Computed values

| compound | symmetry | system | method | remark | result |
|---|---|---|---|---|---|
| MgLa3S | Pmmm | - | MS0 | - | DOS within ~0.2 eV of EF 0.879 states/eV per atom |
| LaNbP2 | R-3m | - | HSE06 | doubtful: it includes the strain energy of another functional's geometry | E_form -1.2 eV/atom |
| IrNi4 | I4/mmm | - | PBEsol | - | E_form 0.1 eV/atom |
| H4GeNI3 | R3 | - | LDA | doubtful: it relaxed to a cell whose proportions differ from the given one's by over 8% | mh* (harmonic average over directions) 0.110 m_e |
| CuRuTa2 | P4/mmm | - | PBEsol | - | computed Eg 0.0 eV |
| BaPrAlO4 | Cmcm | - | PBEsol | - | largest on-site spin moment 1.903 μB; energy relative to the I4mm ordering 4.614 meV per atom |
| Sr2AgPd3Al4 | P-4m2 | - | revTPSS | doubtful: it includes the strain energy of another functional's geometry | E_form -0.5 eV/atom |
| Ga2B2P3Sb | R3m | +3% biaxial strain in the (0001) plane | HSE06 | - | computed Eg 1.0 eV |
| Hg9Li | Pmmm | - | HSE06 | - | computed Eg 0.0 eV |
| LaFAt2 | R3m | - | rev-vdW-DF2 | - | c33 28.96 GPa; c44 6.53 GPa; Poisson's ratio from the Hill-averaged bulk and shear moduli 0.285 |
| tin(IV) selenide (SnSe2) | R-3m | - | r2SCAN+D3(BJ) | - | VRH shear modulus G 18.43 GPa; VRH-averaged elastic modulus E 46.11 GPa; c11 111.0 GPa; c12 27.25 GPa; c13 10.85 GPa |
| In6AlPSb6 | Imm2 | - | SevenNet-0 (machine-learned potential) | - | K0 40 GPa |